DFT results

## Sb substituting for S in free-standing monolayer 2H-MoS₂
rev-vdW-DF2 results
remark: a lower bound, as the guest's own compounds aren't counted; not checked against measurements
formation enthalpy of the neutral defect in the Mo-rich limit, with the Sb chemical potential set by solid Sb: 1.09 eV
formation enthalpy of the neutral defect in the S-rich limit, with the Sb chemical potential set by solid Sb: 2.43 eV

## GaAs in F-43m, S on As's site at the antiphase boundary on (110), after sliding sideways from the ideal structure, charge +1
PBEsol on rescaled r2SCAN geometries (VASP) results
remark: not checked against measurements; the reference site may not be converged
segregation energy at the site closest to the fault plane (negative = bound): 0.414 eV
E_seg at the most stable site near the fault, negative for binding: -0.075 eV